Computed values

formula; symmetry; theory; result
TlNbF6; R-3; r2SCAN meta-GGA; "occupation n_2p per F atom 5.5; fluorine 2p band centre (filled states only, valence band top at zero) -2.73 eV"
AsBiCo; P21/c; r2SCAN meta-GGA; "occupation n_4s per As atom 1.7; occupied As 4s band centre relative to E_F -11.25 eV; occupation n_4p per As atom 3.5; occupied As 4p band centre relative to E_F -3.63 eV"
wurtzite TeZn; -; r2SCAN+rVV10; "occupation n_3d per Zn atom 10; zinc 3d band centre (filled states only, valence band top at zero) -6.98 eV; occupation n_5s per Te atom 1.9; tellurium 5s band centre (filled states only, valence band top at zero) -11.26 eV; occupation n_5p per Te atom 5.1; tellurium 5p band centre (filled states only, valence band top at zero) -2.53 eV"
GaIrRuSi; F-43m; r2SCAN meta-GGA; "occupation n_4d per Ru atom 7.6; occupied Ru 4d band centre relative to E_F -3.45 eV; occupation n_5d per Ir atom 8.1; occupied Ir 5d band centre relative to E_F -4.36 eV; occupation n_4s per Ga atom 1.0; occupied Ga 4s band centre relative to E_F -8.94 eV"